We ran r²SCAN on r²SCAN+rVV10 geometries on a Cl atom (bonded to 3 Ru of the surface; one of 2 alike) of the adsorbed product of the step MoCl4* → MoCl3* + Cl* (earlier: MoCl5 dissociates at its bond to Cl) on bare Ru(0001) (coverage 0.99 per nm²) (remark: the product may have lower forms) and found that its Bader charge of Cl (ground state) is -0.47 e, its Bader charge of Cl (with the core hole, counting its charge) is -0.02 e, its adsorbate's gain of Bader electrons with the core hole (which overstates the charge transfer) is 0.65 and its range of the initial-state Cl 2p3/2 shifts over the like atoms (highest less lowest) is 0.29 eV.

We ran optB88-vdW//r²SCAN+rVV10 on RuO4 adsorbed on a full inhibitor layer of trimethoxy(phenyl)silane (bound by SiPh(OMe)3 + H* → SiC8H11O2* + CH4O; 2.1 per nm²), less one molecule per cell, on amorphous SiO₂ with 4.1 OH/nm² (1.45 nm² surface unit cell) (remark: not checked against measurements; one patch of a glass that a learned potential made; the reference layer relaxed to a lower form; the slab has a lower form) and found that its molecular adsorption energy (negative if bound) is -0.67 eV.

When interstitial O in loosely packed, low-density amorphous InGaZnO₄ (4.75 g/cm³) (site hosting a peroxide anion at net defect charge 0, cation–O distances 1.92 Å (Zn) and 2.20 Å (In) for one atom, 2.14 and 2.31 Å (both In) for the other) is calculated with r²SCAN (remark: a learned potential made the glass; not checked against measurements, and a related check on crystals missed; one site in one model; includes a lasting rearrangement of the glass), the transition level above valence band (0/-2) is 0.95 eV.

When an ordered monolayer of the carboxylic acid C13H26O2 (R-COOH → RCOO* + ½ H2, R = dodecyl) on unmodified molybdenum (110) (packing density 3.58 molecules/nm², 1 per supercell) is calculated with BEEF-vdW on rev-vdW-DF2 geometries (remark: this kind of calculation missed its lab check; such changes were mostly too negative; a carboxylate has bent over, and binds through its carbon too), the change in work function on coating is -0.76 eV.